α-quartz SiO2(10-10), vicinal silanol density 7.6 nm⁻², band of the O-H stretch of weakly hydrogen-bonded OH bonded to Si (one mode per cell) at the reacting site before the step O-H* + SiMe3(NMe2) → O-SiMe3* + HNMe2, A_cell = 1.3 nm²
functional: HSE06-D3(BJ)
remark: not checked against measurements
infrared intensity (per cell, field normal to the surface): 11 km/mol